DFT results

PET-MAD-S 1.6 (machine-learned potential) run on Mo₃Re₂V₂ (No. 12) finished: formation energy = -0.2 eV atom⁻¹
DFT-HSE06 run on FeIrO4 (I41md) finished: formation energy = -1.0 eV atom⁻¹